Simulation summary

At the r2SCAN meta-GGA level, the (110) facet of tetragonal NiAl₅ in P4/mmm, no. 123 (7.9 Å slab) shows a calculated bandgap energy of 0.0 eV. According to HSE06 hybrid DFT, the (001) facet of orthorhombic CaLa₂Zn in Immm, no. 71 (12.3 Å slab) has a calculated bandgap energy of 0.0 eV. At the r2SCAN meta-GGA level, the (110) surface of Ta2WMn in P4/mmm (6.6 Å film) shows a calculated bandgap energy of 0.0 eV. At the PBEsol+DMFT level, trigonal Sr₃Mn₂NiO₉ in P3̄m1, no. 164 shows a calculated bandgap energy of 0.4 eV. According to DFT (PBEsol), the (0001) surface of MgCoO3 in R-3 (9.0 Å film) (remark: doubtful: so small a gap may close between the k-points) has a calculated bandgap energy of 0.0 eV. According to EV93, tetragonal PtNi₈ in I4/mmm, no. 139 has a calculated bandgap energy of 0.0 eV. According to HSE06 hybrid DFT, orthorhombic InTaO₄ in Cmmm, no. 65 has a calculated bandgap energy of 4.2 eV. At the r2SCAN meta-GGA level, tetragonal NbRuCu in I4mm, no. 107 shows a calculated bandgap energy of 0.0 eV. At the HSE06 hybrid DFT level, a (0001) slab of TiGe₂ (ca. 11 Å thick, outermost titanium exchanged for hafnium) shows a calculated bandgap energy of 0.0 eV. According to HSEsol, tetragonal SrMg₂Zn₂ in I4/mmm, no. 139 has a calculated bandgap energy of 0.0 eV. According to HISS+SOC, the (101̄0) facet of rhombohedral RbBS₂ in R3̄c, no. 167 (7.6 Å slab) has a calculated bandgap energy of 4.2 eV. At the HSE06 hybrid DFT level, a (10-11) film of Ta2W3Mo2 (about 11 Å thick (on the ordered crystal's own axes), with Ti for the outermost Ta) shows a calculated bandgap energy of 0.0 eV. According to HSE06 hybrid DFT, the (100) facet of orthorhombic ordered K₀.₂Na₀.₈I in Immm, no. 71 (6.9 Å slab) has a calculated bandgap energy of 3.8 eV. According to HSE06 hybrid DFT, tetragonal Ni₆SnTeSe in I4mm, no. 107 has a calculated bandgap energy of 0.0 eV. At the HSE06 hybrid DFT level, monoclinic CeNiAl₃Si in Cm, no. 8 shows a calculated bandgap energy of 0.0 eV. According to DFT (PBEsol), the (101) facet of tetragonal SrRhGa in P4/nmm, no. 129 (15.0 Å slab) has a calculated bandgap energy of 0.0 eV. At the HSE06 hybrid DFT level, the (110) surface of YRhGe in Pnma (9.1 Å film) shows a calculated bandgap energy of 0.0 eV. According to r2SCAN+D3(BJ)-ATM+SOC, the (0001) facet of rhombohedral Mo₂Ru₅ in R3̄m, no. 166 (15.5 Å slab) has a calculated bandgap energy of 0.0 eV. According to HSE06+D3, Sn3ZnO4 in Amm2 has a calculated bandgap energy of 1.3 eV. At the r2SCAN meta-GGA level, the (100) facet of tetragonal AuAg₂Sn in I4̄m2, no. 119 (6.5 Å slab) shows a calculated bandgap energy of 0.0 eV. At the HSE06 hybrid DFT level, a (010) slab of Ce₂Ru₂Al (ca. 10 Å thick, outermost cerium exchanged for lutetium) shows a calculated bandgap energy of 0.0 eV. At the HISS+SOC level, orthorhombic Nb₃N in Pnma, no. 62 shows a calculated bandgap energy of 0.0 eV. At the DFT-LDA level, the (010) facet of monoclinic BiIn₃S₆ in P2₁/m, no. 11 (5.8 Å slab) shows a calculated bandgap energy of 0.5 eV. According to rVV10, a 2D sheet of monoclinic ordered HfS₁.₅Te₀.₅ in C2/m, no. 12 (1 layer thick) (remark: doubtful: the gap is so narrow that the bands may be crossed or inverted) has a calculated bandgap energy of 0.0 eV. At the HSE06 hybrid DFT level, wurtzite MgS in P63mc shows a calculated bandgap energy of 4.5 eV. According to r2SCAN meta-GGA, MgHgZnTe3 in Imm2 has a calculated bandgap energy of 1.1 eV. According to HSE06 hybrid DFT, the (100) facet of tetragonal SrAg₂GaS₄ in I4̄2m, no. 121 (6.7 Å slab) has a calculated bandgap energy of 0.0 eV. At the r2SCAN+rVV10 level, the (101) surface of Y5Ru4Ni in P4/mmm (9.9 Å film) shows a calculated bandgap energy of 0.0 eV. According to r2SCAN meta-GGA, the (110) facet of tetragonal TiRu₂Pt₂Al₃ in P4mm, no. 99 (10.9 Å slab) has a calculated bandgap energy of 0.0 eV. According to vdW-DF-cx, a (100) slab of HfPd₂Cu (~8 Å thick ({110} of the parent tetragonal lattice), outermost Cu replaced by Au) has a calculated bandgap energy of 0.0 eV. According to HISS+SOC, the (010) surface of Ta3Al in Cmcm (14.2 Å film) has a calculated bandgap energy of 0.0 eV. When bulk Ta3Al (phase not stated) is measured, the band gap is 0 eV (metallic, no gap). At the r2SCAN meta-GGA level, monoclinic CdGa₄P₄S in Cm, no. 8 shows a calculated bandgap energy of 1.9 eV.